At the Tersoff (force field) level, monoclinic SiO2 (space group No. 5) ((001)-plane biaxial strain: -1%) shows a strain energy of 1.090 meV atom⁻¹ and a direction-averaged in-plane stress σ_ip (positive for tension) of -0.929 GPa.

According to PET-OMat-S (machine-learned potential), an atomically thin sheet of Ga6TeSe2S3 (uniaxial strain of -1.6% parallel to the shortest primitive vector) has a strain energy of 1.466 meV atom⁻¹ and a σ_2D (uniaxial, tensile positive) of -0.972 N/m.

According to PET-OMAD-S (machine-learned potential), zinc-blende InAs (-2% strain applied along the [001] axis) has a strain energy of 1.571 meV atom⁻¹ and an applied uniaxial stress (σ > 0 for tension) of -0.858 GPa.

According to rigid-ion Morse (force field), tetragonal BaTiO3 ((001)-plane biaxial strain: -1%) (remark: doubtful) has a strain energy of 1.720 meV atom⁻¹ and a direction-averaged in-plane stress σ_ip (positive for tension) of -2.165 GPa.